| Crystal | Space group | Case | Functional | Remark | Result |
|---|---|---|---|---|---|
| trigonal Ag2Cr2TiSe6(10-11) | No. 162 | 8.3 Å thin film | HSE06 | doubtful: it includes the strain energy of another functional's geometry | surface energy per unit area 0.54 J/m^2 |
| UBC | Cmcm | (100) surface, 5.4 Å film | PBEsol | - | vacuum work function 3.58 eV |
| Mo4S5Se2Te | - | neutral Mo-site vacancy (next to 5 S and 1 Te) in a sheet, periodic cell with 36 atoms | PBEsol | doubtful | vacuum work function 4.97 eV |
| SrLa2Ag | P4mm | - | r2SCAN | doubtful | mean Fermi speed 2.430 10⁵ m/s |
| monoclinic InSiS3 | No. 12 | - | mTASK | - | computed band gap 2.63 eV |
| orthorhombic Ta2NbWIr | No. 42 | - | rMS-RPBEl | doubtful: it includes the strain energy of another functional's geometry | mixing enthalpy with respect to I4/mmm Ta2W2Ir and I4/mmm Ta2Nb2Ir -27.30 meV atom⁻¹ |
| InNbO4 | P2/c | Hg substituting for In, 1 in 4 | LDA | doubtful: it includes the strain energy of another functional's geometry | substitutional energy 4.10 eV |
| tetragonal Y4AuAg3 | No. 123 | neutral Au self-interstitial, 32-atom cell, chemical potentials of the pure elements | PET-OMat-S (machine-learned potential) | - | energy of formation 0.83 eV |